| formula | symmetry | method | result |
|---|---|---|---|
| NbFeNiAs | Cmcm | r2SCAN+rVV10 | enthalpy of formation -0.41 eV/atom |
| MnGeO3 | R3c | r²SCAN | G-modulus 106 GPa; modulus of elasticity 270 GPa |
| Na5LiB6O12 | C2 | the RPA on the volume (on PBEsol's orbitals) | RPA equilibrium volume 10.59 Å^3/atom |
| Ca3Cu8O11 | Ama2 | r2SCAN+U+rVV10 | bulk modulus 136 GPa |